First-principles data

* alpha-cristobalite SiO₂ (101) surface carrying 4.9 × 10¹⁴ single silanols/cm², band of the bend of OH bonded to Si (one mode per cell) at the reacting site before the step Hf-O-H* + SiH(NMe2)3 → Hf-O-SiH(NMe2)2* + HNMe2 (earlier: HfCl4 binds at O-H and loses Cl as HCl, then H2O replaces the grafted group's Cl with OH, releasing HCl (three times)), 1.6 nm² cell: r²SCAN+rVV10 (remark: such values missed their lab check in r2SCAN+rVV10) harmonic wavenumber 1087 cm-1, harmonic wavenumber with D in place of H 808 cm-1